Computed values

1. SnS2 (stannic sulfide) (Fd-3m, #227), (210) slab: r2SCAN surface energy σ 0.37 J m⁻²
2. Heusler MgNi2In (110) surface, non-spin-polarized: PBEsol surface energy σ 1.30 J m⁻²
3. manganese germanide Mn3Ge2 (R-3m, #166), (01-15) slab: r2SCAN surface energy σ 1.40 J m⁻²
4. silver tin telluride AgSn2Te3 (P-3m1, #164), (01-13) slab: r2SCAN surface energy σ 0.28 J m⁻²
5. Rh2As (Fm-3m), (100) surface: r2SCAN surface energy σ 1.77 J m⁻²
6. TiCu3 (Pmmn), (021) surface: r2SCAN surface energy σ 1.83 J m⁻²
7. cubic perovskite potassium trifluoromagnesate (110) surface: r2SCAN surface energy σ 0.87 J m⁻²
8. Ba3SrSb2O9 (001) surface (P-1, #2): r2SCAN surface energy σ 0.95 J m⁻²
9. Mo2SeS3 (P3m1), (0001) surface: r2SCAN+rVV10 surface energy σ 0.20 J m⁻²
10. tantalum cobalt silicide TaCoSi (Pnma, #62), (013) slab, non-spin-polarized: r2SCAN surface energy σ 2.94 J m⁻²
11. rubidium mercury sulfide Rb4HgS3 (Cc, #9), (001) slab: r2SCAN surface energy σ 0.21 J m⁻²
12. SbAs3Te6 (20-3) surface (P21/m, #11): r2SCAN+rVV10 surface energy σ 0.23 J m⁻²